{"formula": "silicon carbide (SiC)", "sg": "P3m1, #156", "case": "under 3 GPa", "xc": "RPBE", "theoretical smallest direct gap [eV]": 2.889, "experiment": "SiC (3C, F-43m) at ambient pressure: smallest direct gap = 6.0 eV (298 K)"}